Task: estimate the PBEsol on r²SCAN geometries result for solute Na atoms in Mo₃Al (space group #223) (element-rich limits at μ_i = μ_i(pure element) or where a vacancy formation energy reaches zero, other compounds neglected) (remark: the same calculation in r2SCAN missed its lab check; this route is in doubt).
Answer: activation energy for Mo-vacancy-mediated diffusion at equilibrium under Mo-rich conditions, referenced to the most stable site 6.12 eV and Q (V_Mo mechanism, equilibrium, Al-rich, from the most stable site) 5.54 eV

Q: What does optB86b-vdW on r²SCAN geometries give for dissolved Li in MoC (space group P-6m2) (rich limits set by the pure elements or spontaneous vacancies, ignoring other compounds) (remark: the same calculation in r2SCAN missed its lab check)?
A: The activation energy for Mo-vacancy-mediated diffusion at equilibrium under Mo-rich conditions, referenced to the most stable site is 9.64 eV and the Q (V_Mo mechanism, equilibrium, C-rich, from the most stable site) is 8.74 eV.

Q: What does optB86b-vdW on r²SCAN geometries give for solute Nb atoms in molybdenum phosphide (MoP) (space group #187) (element-rich limits at μ_i = μ_i(pure element) or where a vacancy formation energy reaches zero, other compounds neglected) (remark: the same calculation in r2SCAN missed its lab check; this route is in doubt)?
A: The activation energy for Mo-vacancy-mediated diffusion at equilibrium under Mo-rich conditions, referenced to the most stable site is 6.26 eV and the Q (V_Mo mechanism, equilibrium, P-rich, from the most stable site) is 4.89 eV.

Task: estimate the RPBE on r²SCAN geometries result for solute Ag atoms in dimolybdenum carbide (Mo₂C) (space group #60) (element-rich limits at μ_i = μ_i(pure element) or where a vacancy formation energy reaches zero, other compounds neglected) (remark: the same calculation in r2SCAN missed its lab check).
Answer: activation energy for Mo-vacancy-mediated diffusion at equilibrium under Mo-rich conditions, referenced to the most stable site 4.96 eV and Q (V_Mo mechanism, equilibrium, C-rich, from the most stable site) 4.68 eV